First-principles data

B substituted for Si in the Σ5 (CSL) (210)[001] symmetric tilt grain boundary of Si (diamond structure), most stable site, charge 0, one solute atom per 0.99 nm² by DFT (r2SCAN) (remark: a carrier is delocalized, so it depends on the cell's size) → smallest B-Si spacing around the B solute 2.04 Å, Bader charge on the B solute atom -1.66 e, B solute Voronoi volume 14.3 Å3